DFT (PBEsol) predicts that SiGe7 (space group P-4m2) (+1.5% uniaxial strain along [001]) has a volume of 22.7 Å³/atom.

hybrid DFT (HSE06) predicts that Ag15P4S16Cl3 (space group I-43d) (biaxially strained by +1.5% in the (110) plane) has a density of 4.580 g/cm³, a mean distance to the nearest neighbour of 2.303 Å, a shortest distance from Cl to its first shell of neighbours of 2.642 Å, a longest distance from Cl to its first shell of neighbours of 2.667 Å and a strain normal to the (110) plane of -1.886 %.

DFT (PBEsol) gives SmIr3B (space group Pm-3m) a lattice constant a of 4.209 Å, a density of 16.43 g/cm³, a mean distance to the nearest neighbour of 2.279 Å, a shortest distance from B to its first shell of neighbours of 2.104 Å and a longest distance from B to its first shell of neighbours of 2.104 Å.

r2SCAN+D3(BJ) predicts that InGaO3 (space group Cmc21) (biaxially strained by +2% in the (010) plane, cell otherwise fixed) has a hole mass (harmonic mean over directions) of 1.597 m_e, an energy relative to the unstrained cell of 8.645 meV/atom and a mean in-plane stress, positive in tension of 5.881 GPa.

MACE-MPA-0 (machine-learned potential) predicts that MnCu2Ga (space group F-43m) has a formation energy of -0.03 eV/atom.

BLYP predicts that ScNiLiAl (space group F-43m) has a formation energy of -0.51 eV/atom.

DFT (PBEsol) predicts that ordered ZnS0.25Se0.75 (space group Amm2) (-0.5% uniaxial deformation along [010]) has a mean electron effective mass of 0.11 m_e.

DFT (PBEsol) predicts that Ba2PbTiO6 (space group Fm-3m) (+2% biaxial strain in the (001) plane) (remark: doubtful) has a hole mass (harmonic mean over directions) of 1.198 m_e.